DFT results

rev-vdW-DF2 predicts that the formation of Al(N(CH3)2)3* and Cl* from Al(N(CH3)2)3Cl* on the Al-terminated (001) facet of θ-phase CuAl2 (remark: this method puts whole depositions too far uphill) has an energy change of the surface reaction, each species adsorbed on its own of 0.34 eV.
rev-vdW-DF2 gives PF2* on Ir(111) (remark: this method missed its lab check) an energy of formation from HF(g), PH3(g) and H2(g) of -3.02 eV.
LAK with a full core hole on r2SCAN geometries gives an O atom (neighbours Ga at 1.90 Å (which has 3 O), In at 2.07 Å (5 O), In at 2.33 Å (6 O), In at 2.40 Å (5 O); 2.42 Å from the defect) at an O vacancy (charge 0; the missing O was bonded to 2 In and 1 Ga; nearest metals Ga at 1.6 Å, In at 1.8 Å, In at 1.9 Å, In at 3.1 Å and Ga at 3.3 Å) in a-InGaZnO (In:Ga:Zn = 4:2:3) (spectrum broadened by 1 eV, photon energies calibrated using the experimental ZnO peak) (remark: not checked against measurements; a learned potential made the glass) an oxygen K-edge photoabsorption cross section at peak 1 of 3 of 1.02 Mb, a maximum cross-section σ_max of O K-edge absorption peak 2 of 3 of 0.92 Mb and a σ_abs at the 3rd of 3 O K-edge peaks of 0.34 Mb.
HSE06 on r2SCAN geometries predicts that an O atom (bonded to 1 In, 1 Ga and 1 Zn; 1.74 Å from the defect) at interstitial H (charge +1; as a hydroxyl; nearest metals Ga at 2.4 Å, Zn at 2.5 Å, In at 2.7 Å, Ga at 2.8 Å and In at 3.1 Å) in InGaZnO4 (amorphous) (remark: such values missed their lab check; a learned potential made the glass) has an electric quadrupole coupling constant C_Q of the O-17 nucleus of 4.51 MHz.
r2SCAN+rVV10 gives the reaction B-O + NH3 → B-NH2 + H-O of one molecule with one B-O bond in borophosphosilicate glass with three B and two P to 14 Si (modelled as Si28B6P4O75) (at one 1.36 Å bond picked as typical, with the attacked B bonded to 3 O, and the leaving O to 1 B and 1 Si at an angle of 127° to the bond) (remark: this method missed its lab check on reaction energies; the glass is a bond-switching model) a reaction energy relative to the gas-phase molecule and the pristine glass (negative = exothermic) of -0.02 eV.
r2SCAN ΔSCF on r2SCAN+rVV10 geometries gives a C atom (in C3H7O2; bonded to 3 H and C) of reacted EtCOOH (turned into C3H7O2 (with H from the slab, on Si)) on Si0.5Ge0.5(100)-2×1 with 1 ML of H (one on every dimer atom) (areal coverage of 0.82 per square nanometer) (remark: not checked against measurements; one random arrangement of the alloy; other products may be lower) a core-level C 1s binding-energy shift (relative to C bonded to 3 H and C in gaseous EtCOOH) of -1.14 eV, an initial-state part of the C 1s shift (relative to C bonded to 3 H and C in gaseous EtCOOH) of 0.18 eV and a final-state (screening) part of the C 1s shift (relative to C bonded to 3 H and C in gaseous EtCOOH) of -1.32 eV.
harmonic transition-state theory on r2SCAN+rVV10//rev-vdW-DF2 predicts that the reaction MoH2Cp2* → MoH2(Cp)* + (Cp)* on Si-terminated hexagonal MoSi2(10-11) (remark: the same calculation in rev-vdW-DF2 missed its lab check on barriers; DFT didn't follow the whole path) has a decadic logarithm of the forward rate coefficient in s⁻¹ at 200 °C of 1.2, a decadic logarithm of the forward rate coefficient in s⁻¹ at 300 °C of 3.4, a decadic logarithm of the forward rate coefficient in s⁻¹ at 400 °C of 4.9, a log₁₀(k_−1/s⁻¹), reverse step, per site with θ = 1 for each reacting adsorbate, T = 300 °C of -12.9 and a base-10 logarithm of the reactive sticking coefficient at 300 °C of -2.5.
rev-vdW-DF2 predicts that Hdmpd adsorbed on Ru(10-11) (Hdmpd: 2,4-dimethyl-1,3-pentadiene) has a ZPE change on adsorption of -0.05 eV, a net Bader charge of the adsorbate of -0.39 e, an adsorption-induced work function change at a coverage of one adsorbate per 0.93 nm² of -1.09 eV and a largest harmonic frequency of the adsorbed species of 3047 cm-1.
r2SCAN+rVV10 gives Ag_6/TaC(100) (clean surface) (unreacted with the surface) (remark: this method missed its lab check) an energy of the heaped or upright form less the flat-lying form of 0.01 eV.
RPBE//rev-vdW-DF2 predicts that the reaction Ru(Me-amd)* → Ru* + Me-amd* on Ru/Si-terminated CsCl-type RuSi(110) (Me-amd: N,N'-dimethylacetamidinate) has an energy barrier for the surface reaction from the adsorbed initial state of 0.99 eV.
ωB97X-D3(BJ) predicts that gaseous Mo(cod)(CO)4⁻ (doublet, anion of: tetracarbonyl(1,5-cyclooctadiene)molybdenum) has a shortest Mo–C bond length (central atom to ligand) of 1.963 Å, a maximum centre-to-ligand Mo–C distance of 2.354 Å, a smallest ∠(C–Mo–C) of 77 °, a ∠(C–Mo–C)_max of 162 °, a smallest C-Mo-cod angle of 96 degrees and a largest C-Mo-cod angle of 135 degrees.
BEEF-vdW + harmonic transition-state theory on rescaled rev-vdW-DF2 geometries and vibrations gives outward diffusion of N at the Mo(110) surface (the most weakly bound atom of an adsorbed layer of 5.3 N atoms/nm² (3 per cell), with the others left on the surface, from its most stable site up to 2.15 Å deep to that on the surface) (remark: not checked against measurements) a log10 k (k in s⁻¹) at 200 °C of 5.0, a log10 k (k in s⁻¹) at 300 °C of 6.4 and a log10 k (k in s⁻¹) at 400 °C of 7.4.
hybrid DFT (HSE06) gives a substitutional B impurity at the Hf site (B_Hf) in t-hafnium oxide (remark: the host's gap may be too narrow; not checked against measurements) a (+3/+2) charge transition level above the VBM of 1.48 eV and a (+3/+2) charge transition level below the CBM of 4.83 eV.
ωB97M-V/SMD//B3LYP-D4 with 12 explicit outer waters plus a DLPNO-CCSD(T) correction found without them predicts that the aqueous equilibrium [Zr(H2O)8]⁴⁺ + F⁻ ⇌ [ZrF(H2O)7]³⁺ + H2O (remark: the same calculation in ωB97M-V/SMD missed its lab check; the method's mean absolute error on like measurements is 2.3 log units) has a log K for binding at 25 °C of 13.2.
optB88-vdW//rev-vdW-DF2 gives C–H bond scission of adsorbed CH to C* and H* on Cu(111) (remark: the same calculation in rev-vdW-DF2 missed its lab check) an energy barrier for the surface reaction from the adsorbed initial state of 1.94 eV.
r2SCAN molecular dynamics gives one impact of a neutral 15 eV Ar atom on dimerized Si(100) (2×1) with a single Br chemisorbed on every dimer atom (incident along the normal, aimed at a point 0.1 Å from the middle of the widest gap between the top atoms, on a line that passes 1.90 Å from Si 1.2 Å below the top and 0.15 Å from Si 2.5 Å below the top, slab at 0 K, depths below the host's highest atom, negative above it) (remark: the total energy wasn't well conserved; one trajectory, not a mean) a slab KE at t = 1.3 fs of 0.00 eV, a slab KE at t = 8.9 fs of 0.00 eV, a slab KE at t = 16.6 fs of 0.00 eV, a slab KE at t = 24.4 fs of 0.02 eV, a slab KE at t = 32.5 fs of 0.09 eV and a slab KE at t = 40.8 fs of 0.29 eV.